First-principles data

ScZrSi2As2 (space group P4mm); r2SCAN; E_form: -0.72 eV per atom